Simulation summary

Compound  Case  Functional  Remark  Result
amorphous In-Ga-Zn oxide (In:Ga:Zn = 1:4:1)  O atom (bonded to 2 Ga and 1 Zn; 2.50 Å from the defect) at an O vacancy holding one H (charge -1; as H on metal; the missing O was bonded to 2 Ga and 1 Zn; nearest metals Ga at 1.5 Å, Ga at 1.5 Å, Zn at 2.1 Å, Zn at 3.5 Å and Zn at 3.6 Å)  DFT-r2SCAN  such values missed their lab check; a learned potential made the glass; metals trap two of the electrons, and in HSE06 such forms are almost never as stable as charge +1  ¹⁷O NMR quadrupolar coupling parameter C_Q 5.56 MHz; quadrupolar asymmetry parameter η_Q 0.80
CH3CH2I(ads) → C2H5(ads) + I(ads) on Ir(111) at a CO precoverage of 7.8 nm⁻²  1.03 nm² cell  rev-vdW-DF2  this method missed its lab check on clean surfaces' barriers; the barrier may be too high, as the path starts above the reactants' lowest state; the layer rearranges into a higher form than its reference, and a lower one may exist; any barrier to entering the layer is left out; further bonds break past the saddle  apparent activation energy relative to the gas-phase reactant 0.00 eV
Zn-O bond-breaking reaction between H3PO4 and Zn(OH)(H2O)2-OGa(OH)2(H2O) in water (model cluster for oxides of In, Ga, Zn or Sn, including IGZO and ITO)  3 further explicit waters, etchant at 1 mol/L, a path on which the metal first binds the new group  r2SCAN-D4/SMD//B3LYP-D4  this method missed its lab check; the change with temperature is unreliable; the metal has fewer neighbors than in many solids, so may react far more easily than its film; the metal may hold too few waters; ωB97M-V's barriers on metals are below measured ones; forms with a further bridge, which can be much lower, were left out  log10 k (Eyring, per bond, k in s⁻¹, 80 °C, 1 M etchant) 8.6; log10 k (Eyring, per bond, k in s⁻¹, 160 °C, 1 M etchant) 9.1
vanadium at the [1-10] tilt Σ11 (113) symmetric coincidence-site-lattice grain boundary in FCC Rh  one solute atom per 0.84 nm²  DFT-r2SCAN  this method missed its lab check  segregation energy at the most stable site, relative to a substitutional site in bulk Rh (negative = favorable segregation) -0.04 eV